r2SCAN+rVV10 run on hexagonal Si3C in P63mc, No. 186 finished: formation energy = 0.3 eV atom⁻¹
PET-OMat-S (machine-learned potential) run on trigonal AlInScN3 in P3m1, No. 156 finished: formation energy = -0.9 eV atom⁻¹
DFT (LDA) run on rhombohedral AlIn3P2As2 in R3m, No. 160 (remark: doubtful: it includes the strain energy of another functional's geometry) finished: formation energy = -0.3 eV atom⁻¹
AM05 run on monoclinic Ga3InAs2SbP in Pm, No. 6 finished: formation energy = -0.2 eV atom⁻¹
DFT-PBEsol run on monoclinic Al6Cu5Co in C2/m, No. 12 finished: formation energy = -0.3 eV atom⁻¹
hybrid DFT (HSE06) run on rhombohedral InTl2ScCl6 in R3, No. 146 finished: formation energy = -1.6 eV atom⁻¹
vdW-DF3-opt2 run on orthorhombic W5Ta in Cmmm, No. 65 finished: formation energy = -0.1 eV atom⁻¹
DFT (LDA) run on monoclinic Sr2Sb2O2S3 in C2/m, No. 12 (remark: doubtful: it includes the strain energy of another functional's geometry) finished: formation energy = -1.8 eV atom⁻¹
hybrid DFT (HSE06) run on orthorhombic CuAgLa2 in Amm2, No. 38 finished: formation energy = -0.2 eV atom⁻¹
hybrid DFT (HSE06) run on rhombohedral Ta2BaAs2O11 in R-3m, No. 166 finished: formation energy = -2.3 eV atom⁻¹
RPA@r2SCAN run on orthorhombic Rh5Ta in Cmmm, No. 65 finished: formation energy = -0.4 eV atom⁻¹
rVV10 run on Hg4At3Br5 in Cm finished: formation energy = -0.5 eV atom⁻¹
DFT (r2SCAN) run on Ca2PbTe3 in P-3m1 finished: formation energy = -1.4 eV atom⁻¹
DFT (LDA) run on tetragonal PtNiMo2Ti8 in I4/mmm, No. 139 (remark: doubtful: it includes the strain energy of another functional's geometry) finished: formation energy = -0.3 eV atom⁻¹
DFT (LDA) run on orthorhombic Pb2Ge3C in Imm2, No. 44 finished: formation energy = 0.5 eV atom⁻¹
RPA@r2SCAN run on cubic InIrFeTi in F-43m, No. 216 finished: formation energy = -0.4 eV atom⁻¹